DFT results

We ran DFT-PBEsol on the point defect La_Sc (12-fold site) in AsSc3Te (P21/m) (substitution level 1/18) and found that its substitution energy is -0.1 eV.
We ran DFT-r2SCAN on N substituting for O (site 3 of 7) in GeSi4O10 (Cm) (1 in 20) and found that its substitution energy is 5.3 eV.
When the point defect Ge_Mg in rocksaline MgMoN2 (substitution level 1/8) is calculated with DFT-PBEsol, the substitution energy is 4.2 eV.
When the point defect Sb_Te (site 7 of 8) in Hg10SSeTe8 (P1) (substitution level 1/16) is calculated with PET-OMat-S (machine-learned potential), the substitution energy is 0.8 eV.
We ran HSE06+D3(BJ) on Ti substituting for Ga in beta-GaSe (P63/mmc) (1 in 16) (remark: doubtful: it includes the strain energy of another functional's geometry) and found that its substitution energy is 1.0 eV.
We ran DFT-HSE06 on the point defect Sb_Zn in O6Sr2TeZn (C2/m) (substitution level 1/4) (remark: doubtful: it includes the strain energy of another functional's geometry) and found that its substitution energy is 3.6 eV.
When the point defect Se_S (site 1 of 2) in B2CS3Zr6 (P-1) (substitution level 1/9) is calculated with DFT-PBEsol, the substitution energy is 0.8 eV.
When the point defect F_O in Cs4O4Rh (I4/m) (substitution level 1/16) is calculated with DFT (LDA) (remark: not the ground state; doubtful: it includes the strain energy of another functional's geometry), the substitution energy is -1.7 eV.
When the point defect Cd_Ga in GaNi9Sr2 (Cmmm) (substitution level 1/4) is calculated with PET-OMat-S (machine-learned potential), the substitution energy is 1.2 eV.
When Cd substituting for Bi in tetragonal zircon BiVO4 (I41/amd) (1 in 6) is calculated with DFT-HSE06 (remark: doubtful: it includes the strain energy of another functional's geometry), the substitution energy is 2.8 eV.
When Pb substituting for Mg in bridgmanite (MgSiO3) (Pnma) (1 in 8) is calculated with TPSS (remark: doubtful: it includes the strain energy of another functional's geometry), the substitution energy is 6.7 eV.
We ran DFT-r2SCAN on the point defect Hf_Zr (site 1 of 2) in Al2Ir2NiZnZr3 (Cm) (substitution level 1/9) and found that its substitution energy is 0.0 eV.
We ran DFT-r2SCAN on the point defect P_Te (site 1 of 2) in Sn5Te6 (C2/m) (substitution level 1/18) and found that its substitution energy is 1.0 eV.
We ran PET-OMAD-S+D3(BJ) (machine-learned potential) on the point defect La_Ba in Ba2BiI (R-3m) (substitution level 1/14) and found that its substitution energy is 0.7 eV.
When the point defect F_B in BPt2 (P63/mmc) (substitution level 1/8) is calculated with r2SCAN+D3(BJ), the substitution energy is 1.0 eV.
When the point defect Lu_Ba (site 3 of 3) in Ba4O9Ta2 (P63/m) (substitution level 1/8) is calculated with SevenNet-l3i5 (machine-learned potential), the substitution energy is -0.4 eV.
When the point defect In_Ga in AlGa2 (P4/mmm) (substitution level 1/36) is calculated with MACE-MPA-0 (machine-learned potential), the substitution energy is 0.3 eV.
We ran DFT-r2SCAN on Ga substituting for Si in Ta2Ni2GeSi (Pmc21) (1 in 4) and found that its substitution energy is 1.1 eV.
When the point defect Al_Mg (site 6 of 6) in CuMg4Y (Cmmm) (substitution level 1/32) is calculated with PET-OMat-S (machine-learned potential), the substitution energy is -0.1 eV.
When the point defect As_S (next to 1 Hf and 2 Ta) in HfPt2S10Ta2 (P-1) (substitution level 1/20) is calculated with MACE-MPA-0 (machine-learned potential) (remark: doubtful: it includes the strain energy of another functional's geometry), the substitution energy is 1.6 eV.
We ran DFT-HSE06 on the point defect As_Sb (5-fold site) in CuSb3Ti2 (P-4m2) (substitution level 1/12) and found that its substitution energy is -0.3 eV.
We ran PET-OMAD-S (machine-learned potential) on N substituting for S in Y6CuSe3S2 (C2/m) (1 in 8) and found that its substitution energy is 1.4 eV.
We ran DFT-PBEsol on the point defect Bi_Si in Os2Si2U (Fmmm) (substitution level 1/16) and found that its substitution energy is 3.8 eV.
When the point defect Hg_Al (3-fold site) in Al2Ga2N3P (R3m) (substitution level 1/8) is calculated with SevenNet-0 (machine-learned potential), the substitution energy is 3.5 eV.